| Formula | Space group | Method | Result |
|---|---|---|---|
| Nb4CN | C2/m | r²SCAN | interband ε2 (3 eV) 17; interband ε2 (5 eV) 12 |
| O8 Pu1 Sr6 | Fm-3m | r²SCAN | mean electron mass 4.20 electron masses |